Simulation summary

[Stillinger-Weber (force field)] Zn5HgS3Se3 (P3m1): lowest ω_opt(Γ) (< 0 if imaginary) = 36.63 1/cm